We ran r²SCAN+rVV10 on CsPbPuCl6 (space group P1) and found that its density of states effective mass for electrons is 18 mₑ, its conduction-band effective DOS at 300 K is 1.9e+21 cm⁻³, its spacing of the two lowest conduction bands in the spin channel of the CBM is 0.05 eV, its exchange splitting between the conduction band minima of the two spin channels is 1.42 eV, its valence band DOS mass is 23 mₑ and its Nv at 300 K is 2.8e+21 cm⁻³.